{"compound": "MgO", "space_group": "Fm-3m", "system": "Pd on Mg's site, charge +1, spin 1/2, about D4h symmetry, nucleus: Mg with 6 O at 2.05 to 2.11 Å, 4.26 Å from the atom with the most spin, mean of 2 alike", "method": "HSE06 hybrid DFT", "quadrupole coupling eQVzz/h of ²⁵Mg [MHz]": -2.44, "field-gradient asymmetry η": 0.00, "net spin on the atom (in its Voronoi cell) [electrons]": 0.009, "net s spin on the atom (in its PAW sphere) [electrons]": 0.002, "net p spin on the atom (in its PAW sphere) [electrons]": 0.002, "net d spin on the atom (in its PAW sphere) [electrons]": 0.001}